Simulation summary

Compound & Case & Functional & Remark & Quadrupole coupling C_Q of ⁶⁷Zn [MHz] & Field-gradient asymmetry η \\
\hline
amorphous InGaZnO$_{4}$ generated with a cooling rate of 3 K/ps & Zn atom (bonded to 4 O; 2.86 Å from the defect) at interstitial H (charge +1; as a hydroxyl; nearest metals Ga at 2.3 Å, Ga at 2.7 Å, In at 2.8 Å, Zn at 2.9 Å and In at 3.0 Å) & r²SCAN & such values missed their lab check; a learned potential made the glass; includes a lasting rearrangement of the glass & 33.7 & 0.75 \\